Computed values

crystal & symmetry & system & theory & remark & result \\
\hline
TaNbAsP & No. 8 & -1.5% biaxial strain in the (010) plane & SevenNet-l3i5 (machine-learned potential) & - & E(ε) − E(0) 6.115 meV atom⁻¹; mean in-plane stress (negative in compression) -3.876 GPa \\
ordered W₀.₂Mo₀.₈S₂ & No. 8 & +3% biaxial strain in the (100) plane & GLLB-SC & doubtful & conduction-band effective mass 0.58 m₀ \\
Na₆SbBi & No. 187 & -1% uniaxial strain along [0001] & DFT-LDA & - & E(ε) − E(0) 0.465 meV atom⁻¹; uniaxial stress (tension positive) -0.534 GPa \\
Sc₂LuAlO₆ (scandium lutetium aluminum oxide) & No. 187 & at 16 GPa & DFT-LDA & - & conduction-band effective mass 0.53 m₀ \\
SnMoS₄ (tin molybdenum sulfide) & No. 187 & -2.4% biaxial strain in the (0001) plane & rev-vdW-DF2 & - & (0001) out-of-plane strain 1.017 % \\
molybdic oxide & - & 2D form, +1.5% biaxial strain in its plane & GGA-PBEsol & - & harmonic mean of the directional hole effective masses 1.216 m₀; E(ε) − E(0) 3.145 meV atom⁻¹; mean in-plane stress (σxx + σyy)/2 (negative in compression) 2.306 N/m \\
TaMo₇N₈ (tantalum molybdenum nitride) & No. 156 & - & revPBE & - & density of states within about 0.4 eV of the Fermi energy 0.445 states/eV per atom \\
HgBr & I4/mmm & -1.6% uniaxial strain along [100] & HSE06@PBE & - & calculated band gap 2.68 eV \\
Co-Pt-Pd compound Co₂PtPd & No. 47 & - & revTPSS & - & density of states within about 0.2 eV of the Fermi energy 0.951 states/eV per atom; mean Fermi velocity ⟨vF⟩ 3.500 10⁵ m/s; electron spin polarization in an energy window around EF -63.75 %; max. atomic spin moment ms 1.911 μB \\
orthorhombic platinum monosilicide & - & - & GGA-PBE & - & density of states within about 0.4 eV of the Fermi energy 0.255 states/eV per atom \\
Hf₃Zr₂TiN₆ (hafnium zirconium titanium nitride) & No. 12 & +2.4% uniaxial strain along [001] & GGA-PBEsol & - & density of states within about 0.4 eV of the Fermi energy 0.331 states/eV per atom; E(ε) − E(0) 6.526 meV atom⁻¹; uniaxial stress (tension positive) 8.319 GPa \\
icosahedral boron arsenide (B₆As) & - & - & GGA-PBEsol & - & frequency of the lowest Γ-point optical mode (negative values denote imaginary frequencies) 223.0 1/cm; orientationally averaged electronic relative permittivity εr,∞ 7.751; long-wavelength index of refraction (isotropic average) 2.784; linear birefringence (e-ray index minus o-ray index) 0.041 \\